Formula, Case, Theory, Remark, Result
"amorphous mixed oxide of indium, gallium and zinc in the atomic proportions 3:1:2", "In atom (bonded to 5 O; 2.65 Å from the defect) at interstitial H (charge +1; as a hydroxyl; nearest metals In at 2.6 Å, In at 2.7 Å, Ga at 2.9 Å, In at 3.0 Å and Ga at 3.1 Å)", r2SCAN, "such values missed their lab check, which had only other elements; a learned potential made the glass", quadrupole coupling constant C_Q of ¹¹⁵In -321 MHz; η (EFG) 0.62
"amorphous mixed oxide of indium, gallium and zinc in the atomic proportions 3:1:1", "In atom (bonded to 6 O; 3.11 Å from the defect) at interstitial H (charge +1; as a hydroxyl; nearest metals In at 2.6 Å, In at 2.7 Å, Zn at 2.9 Å, In at 2.9 Å and In at 3.1 Å)", HSE06 on r²SCAN geometries, "such values missed their lab check, which had only other elements; a learned potential made the glass", quadrupole coupling constant C_Q of ¹¹⁵In 266 MHz
"InGaZnO4 (amorphous, quench rate = 270 K/ps)", "In atom (with a share of the trapped electrons; neighbours O at 2.11, 2.20 and 2.20 Å; nearest metal Zn at 2.87 Å; 3.75 Å from the defect) at an O vacancy holding one H (charge -1; as H on metal; the missing O was bonded to 1 In and 2 Ga; nearest metals Ga at 1.7 Å, Ga at 1.8 Å, In at 2.5 Å, Ga at 3.4 Å and Zn at 3.4 Å)", HSE06 on r²SCAN geometries, "such values missed their lab check, which had only other elements; a learned potential made the glass; metals trap two of the electrons, and in HSE06 such forms are almost never as stable as charge +1; includes a lasting rearrangement of the glass", quadrupole coupling constant C_Q of ¹¹⁵In -367 MHz; η (EFG) 0.39
"amorphous mixed oxide of indium, gallium and zinc in the atomic proportions 4:1:1", "In atom (bonded to 6 O; 2.77 Å from the defect) at interstitial H (charge -1; as a hydroxyl; nearest metals Zn at 2.3 Å, In at 2.5 Å, In at 2.6 Å, In at 2.6 Å and In at 2.8 Å)", LAK on r²SCAN geometries, "such values missed their lab check, which had only other elements; a learned potential made the glass; it may ionize in a larger cell; metals trap two of the electrons, and in HSE06 such forms are almost never as stable as charge +1", quadrupole coupling constant C_Q of ¹¹⁵In 227 MHz
"amorphous mixed oxide of indium, gallium and zinc in the atomic proportions 1:1:2", "In atom (with a share of the trapped electrons; neighbours O at 2.11, 2.15, 2.42 and 2.63 Å; nearest metal Zn at 2.56 Å; 1.63 Å from the defect) at an O vacancy (charge 0; the missing O was bonded to 1 In and 3 Zn; nearest metals In at 1.6 Å, Zn at 1.8 Å, Zn at 2.3 Å, Zn at 2.4 Å and Ga at 3.6 Å)", HSE06 on r²SCAN geometries, "such values missed their lab check, which had only other elements; a learned potential made the glass; the sign means little, as η is near 1", quadrupole coupling constant C_Q of ¹¹⁵In 359 MHz; η (EFG) 0.94
In-Ga-O in the amorphous phase (In:Ga at. ratio 2:1), "In atom (with a share of the trapped electrons; neighbours O at 2.14, 2.16, 2.23 and 2.24 Å; nearest metal In at 2.90 Å; 1.81 Å from the defect) at an O vacancy (charge 0; the missing O was bonded to 2 In and 1 Ga; nearest metals In at 1.5 Å, In at 1.8 Å, Ga at 1.9 Å, Ga at 3.5 Å and In at 3.6 Å)", LAK on r²SCAN geometries, "such values missed their lab check, which had only other elements; a learned potential made the glass", quadrupole coupling constant C_Q of ¹¹⁵In 279 MHz; η (EFG) 0.45
"amorphous mixed oxide of indium, gallium and zinc in the atomic proportions 10:1:1", "In atom (bonded to 6 O; 3.86 Å from the defect) at an O vacancy (charge +2; the missing O was bonded to 3 In; nearest metals In at 1.7 Å, In at 2.3 Å, In at 2.4 Å, In at 3.1 Å and In at 3.3 Å)", HSE06 on r²SCAN geometries, "such values missed their lab check, which had only other elements; a learned potential made the glass; includes a lasting rearrangement of the glass; the sign means little, as η is near 1", quadrupole coupling constant C_Q of ¹¹⁵In -183 MHz
In-Ga-O in the amorphous phase (In:Ga at. ratio 1:5), "In atom (bonded to 6 O; 3.99 Å from the defect) at interstitial H (charge -1; as a hydroxyl; nearest metals Ga at 2.5 Å, In at 2.5 Å, Ga at 2.5 Å, Ga at 2.8 Å and In at 2.9 Å)", r2SCAN, "such values missed their lab check, which had only other elements; a learned potential made the glass; metals trap two of the electrons, and in HSE06 such forms are almost never as stable as charge +1", quadrupole coupling constant C_Q of ¹¹⁵In 114 MHz; η (EFG) 0.81